First-principles data

When the ligand transfer F* + BCl3 → Cl* + BFCl2, which hands Cl to a top Al atom (originally bonded to 5 F; already with 1 Cl in place of as many F) on α-AlF₃(011̄2), five-coordinated site (periodic surface cell, 1.92 nm² in area) is calculated with HSE06-D3(BJ)//r2SCAN+rVV10 (remark: not checked against measurements; other bonds change too; the ligand ends on another atom), the reaction energy (from the separated reactants to the separated products) is -0.30 eV.
When the reaction CH3* → CH2* + H* (decomposition of an adsorbed fragment; the group's H moves to a surface Si atom that is bonded to its site, and its C atom bonds to a surface Si atom that is bonded to its site) at neighbouring atoms of two dimers in one row (Si-CH3 and Si-H) on otherwise clean Si(001)-2×1 (2.36 nm² cell) is calculated with rev-vdW-DF2//r2SCAN+rVV10 (remark: not checked against measurements; a state with two lone dangling bonds may have a lower, spin-polarized form), the reaction energy is 0.26 eV.
We ran rev-vdW-DF2 on the elementary step HCOOH* → CHOH* + O* on N(CH₃)₂-covered Mo(110) with 4.5 preadsorbed N(CH₃)₂ per nm² (slab area 1.12 × 10⁻¹⁴ cm² per cell) (remark: not checked against measurements; the layer rearranges into a higher form than its reference, and a lower one may exist) and found that its reaction energy (each species adsorbed separately) is -1.48 eV.
When the reaction O-Ti(NMe2)3* → O-TiH(NMe2)2* + MeN=CH2 (β-hydride elimination; following O-H* + Ti(NMe2)4 → O-Ti(NMe2)3* + HNMe2; the grafted Ti is bonded to one O of the surface) on hydroxylated anatase TiO₂(001) with 4.7 terminal OH/nm² (slab model with a 1.28 nm² lateral cell) is calculated with rev-vdW-DF2//r2SCAN+rVV10 (remark: not checked against measurements; the starting surface has a lower form), the reaction energy (to the separated products) is 2.51 eV, the reaction energy (to the separated products, at the best site found) is 2.09 eV, the reaction energy (to the adsorbed products, before desorption) is 1.70 eV and the desorption energy of the gaseous product is 0.81 eV.
When the reaction Si-Si + H2S → Si-SH + H-Si of one molecule with one Si-Si bond in hydrogenated amorphous silicon (a-Si:H) containing 10% hydrogen (H₁₂Si₁₀₈ supercell) (one typical bond, r = 2.36 Å, CN = 4 for the attacked Si and 4 for the leaving Si, all neighbors Si, leaving-atom angles to the bond 88°/102°/111°) is calculated with r2SCAN on r2SCAN+rVV10 geometries (remark: the same calculation in r2SCAN+rVV10 missed its lab check on reaction energies; a learned potential made the glass; other bonds change too; some cells of the glass have a lower form), the reaction energy (from the free gas and the empty glass, negative if favourable) is 2.18 eV.
We ran optB88-vdW//rev-vdW-DF2 on CH₃OH* → CH₂OH* + H* on Rh(111) precovered with 11.9 F/nm² (slab area 1.01 × 10⁻¹⁴ cm² per cell) (remark: not checked against measurements; includes a transfer of charge that depends on the cell, and is probably overstated) and found that its reaction energy (each species adsorbed separately) is 0.43 eV.
When the reaction O-H* + O-Co(iPr-amd)* → (O)2Co* + HiPr-amd (later ligand exchange; following O-H* + Co(iPr-amd)2 → O-Co(iPr-amd)* + HiPr-amd; the grafted Co is bonded to one O of the surface; iPr-amd = N,N'-diisopropylacetamidinato) on amorphous SiO₂ with a surface OH concentration of 4.1 per nm² (slab model with a 1.45 nm² lateral cell) is calculated with ωB97M-V//r2SCAN+rVV10 (remark: not checked against measurements; its electronic state is in doubt; one patch of a glass that a learned potential made; the initial surface has a lower form; the reference surface isn't in its lowest form), the reaction energy (to the separated products, at the best site found) is 0.86 eV.
When the reaction Al(dmap)I* → AlI* + dmap* on Al/Cu-terminated θ-CuAl2(101) (dmap: 1-dimethylamino-2-propoxide) is calculated with optB88-vdW//rev-vdW-DF2 (remark: this method puts whole depositions too far uphill), the reaction energy (each species adsorbed separately) is 0.59 eV.